DFT results

HSE gives Ga2InOs (P42nm, no. 102) a calculated band gap Eg of 1.04 eV. r²SCAN gives Co2FeV (Fm-3m, no. 225) a shear modulus of 125 GPa and a modulus of elasticity of 312 GPa. r²SCAN gives PtNi2K2O6 (R3, no. 146) a largest atomic magnetic moment of 1.62 Bohr magnetons, a magnetisation μ0M of 0.00 T and an energetic preference for ferromagnetism over the lowest-lying alternative ordering of -2 meV per magnetic atom. r²SCAN predicts that Ta3FeS6 (P6322, no. 182) has a volume per atom of 17.8 Å^3/atom. vdW-DF-cx gives BiSbBr2 (C2/m, no. 12) a net magnetic moment μ of 0.00 Bohr magnetons per atom. vdW-DF3-opt2 predicts that hafnium(IV) oxide (P-3m1, no. 164) has a density of 8.34 g cm⁻³ and an energy relative to competing phases of 299 meV per atom. Experiment gives HfO2 (phase not stated) a density of 10.108 g/cm³ (X-ray diffraction). r2SCAN+D4 gives tetrafluorophosphorane (Cmcm, no. 63) a crystal lattice energy of 43.8 kJ/mol. r²SCAN predicts that Rh3Fe (Pm-3m, no. 221) has a largest atomic magnetic moment of 3.38 Bohr magnetons, a magnetisation μ0M of 0.91 T, a magnitude of the spin polarization at the Fermi level of 15 % and an energetic preference for ferromagnetism over the lowest-lying alternative ordering of 11.6 meV per magnetic atom. LAK gives SrLiP (Pnma, no. 62) a formation energy of -1.09 eV/atom. r²SCAN gives ferric niobate (I41md, no. 109) a largest altermagnetic splitting between spin-up and spin-down bands of 0.82 eV, an average altermagnetic spin splitting of 0.154 eV and an altermagnetic (AM) stabilisation energy ΔE = min(E_non-AM) − min(EAM) of 39.4 meV per magnetic atom. r²SCAN gives Al3LiK2F12 (R-3m, no. 166) a formation energy of -3.64 eV/atom. r2SCAN with independent particles and HSE06's gap, at long wavelengths gives LuTl2NaF6 (C2/m, no. 12) (gap: HSE06, wavelength: 589, thickness: 500) a static refractive index in the independent-particle approximation of 1.71 and a Δn(ω→0) in the IPA of 0.002.